crystal, case, theory, remark, initial-state O 1s binding-energy shift (relative to its element's mean in the defect-free film) [eV], initial-state O 1s binding-energy shift (relative to the same atom without the defect) [eV]
"InGaZnO4 (amorphous, low density, 5.53 g/cm³)", "O atom (bonded to 2 In and 2 Zn; 2.47 Å from the defect) at an O vacancy (charge +2; the missing O was bonded to 1 In and 3 Zn; nearest metals Zn at 2.1 Å, In at 2.2 Å, Zn at 2.7 Å, Zn at 2.8 Å and Ga at 3.3 Å)", r²SCAN, "not checked against measurements; a learned potential made the glass; without the cell's charged background, about 0.2 eV higher per unit of positive charge; with the core hole its sign may differ", 0.80, 0.89